1. AsGa, silicon–vacancy complex (Si(Ga)–Va(Ga)), charge 0, spin 1, about C1 symmetry, nucleus: As with 4 Ga at 2.45 to 2.48 Å, 4.02 Å from the atom with the most spin: HSE06 (remark: the ground state is unsure; the isotropic part lacks core polarization; in a test radical the isotropic part was over 25% off the all-electron value) isotropic ⁷⁵As hyperfine coupling a 15.1 MHz, axial ⁷⁵As hyperfine coupling b (A∥ = a + 2b) 8.92 MHz